| compound | symmetry | case | theory | remark | formation energy E_f [eV] |
|---|---|---|---|---|---|
| ferroelectric LN | R3c, No. 161 | neutral O_i, pure-element reservoirs, 40-atom supercell | DFT (PBE) | - | 1.70 |
| sodium hexafluorobismuthate (NaBiF6) | Fm-3m, No. 225 | neutral Bi_i, pure-element reservoirs, 32-atom supercell | MACE-MPA-0 (machine-learned potential) | - | -4.76 |
| trigonal lithium hexafluorozirconate | - | neutral Cu_i, pure-element reservoirs, 27-atom supercell | DFT (PBE) | doubtful: it includes the strain energy of another functional's geometry | 5.32 |
| NaBi | P4/mmm | neutral Bi interstitial, 32-atom cell, Bi-rich | DFT (PBEsol) | - | 1.99 |
| Mg14SnSb | Amm2, No. 38 | neutral Sb_Mg (site 4 of 7), pure-element reservoirs, 32-atom supercell | DFT (PBEsol) | doubtful | -0.33 |
| GeSb2SeTe3 | R3m, No. 160 | neutral v_Te (next to 6 Sb), biaxially strained by -1.5% in the (0001) plane (ordered-cell indices), supercell of 28 atoms, chemical potentials of the pure elements | rVV10 | - | 1.44 |
| InGa2Al3N6 | P3m1, No. 156 | neutral Al_i, pure-element reservoirs, 48-atom supercell | r2SCAN+D4 | doubtful: it includes the strain energy of another functional's geometry | 5.22 |
| SnSiO4 | P2, No. 3 | neutral v_O (site 1 of 6), pure-element reservoirs, 36-atom supercell | SevenNet-0+D3(BJ) (machine-learned potential) | - | 4.32 |